First-principles data

Cd1 Ge1 Se4 Zn1 (space group No. 82), (001) biaxial strain, ε = -4.5%
functional: DFT-r2SCAN
calculated minimum direct energy gap: 1.299 eV

Br4 C1 (space group No. 15), at a pressure of 8 GPa
functional: r²SCAN+D3(BJ)-ATM
calculated minimum direct energy gap: 2.770 eV